compound & case & method & result \\
\hline
activated complex in the gas-phase protolytic reaction between RuClF4 and HCl that yields RuCl2F3 and HF & 2S+1 = 4 & ωB97X-D3(BJ) & Ru···F separation in the bond undergoing cleavage 1.99 Å; Mayer bond order of the scissile ruthenium–fluorine bond 0.54; H···Cl separation in the bond undergoing cleavage 1.46 Å; Mayer bond order of the scissile hydrogen–chlorine bond 0.61; forming Ru–Cl bond length 2.46 Å; MBO of the forming Ru–Cl bond 0.62 \\
entrance-channel complex of the gas-phase RuF5 + CH3OH → Ru(CH3O)F4 + HF protolysis & on the quartet potential energy surface & ωB97X-D3(BJ) & distance between the Ru and F atoms whose bond is broken in the reaction 1.85 Å; MBO of the Ru–F bond that breaks in the reaction 0.83; distance between the H and O atoms whose bond is broken in the reaction 0.97 Å; MBO of the H–O bond that breaks in the reaction 0.93; Ru–O distance (bond formed in the reaction) 2.09 Å; Mayer bond order (MBO) of the Ru–O bond created during the reaction 0.46 \\
activated complex in the gas-phase protolytic reaction between RuOF3I and HI that yields RuOF2I2 and HF & reaction path with 2S+1 = 1 & ωB97X-D3(BJ) & Ru···F separation in the bond undergoing cleavage 1.98 Å; Mayer bond order of the scissile ruthenium–fluorine bond 0.57; H···I separation in the bond undergoing cleavage 1.70 Å; Mayer bond order of the scissile hydrogen–iodine bond 0.76; forming Ru–I bond length 2.87 Å; MBO of the forming Ru–I bond 0.57 \\